compound; symmetry; method; result
AlZr4N3; P63/mmc; DFT (r2SCAN); "unscreened plasma frequency ωp from the r²SCAN functional 2.58 eV; r2SCAN square-wire resistivity ρ (w = 8 nm, T = 300 K) 79.5 μΩ·cm; ρph(77 K) from Ziman's formula with r2SCAN 5.61 μΩ·cm; Drude momentum relaxation time at T = 300 K calculated with r²SCAN 11.5 fs; phonon-limited temperature coefficient of resistivity α (r2SCAN, 300 K) 0.438 % per K; r2SCAN electrical resistivity anisotropy ratio (max/min) 1.15"
FeGa; P4/mmm; DFT (r2SCAN); calculated bandgap energy 0.0 eV
(10-11)-oriented hexagonal Mg2PtGa surface; P63/mmc, No. 194; DFT (r2SCAN); workfunction 3.4 eV
LiCa2Al3; R-3m; DFT (r2SCAN); E_f -0.3 eV/atom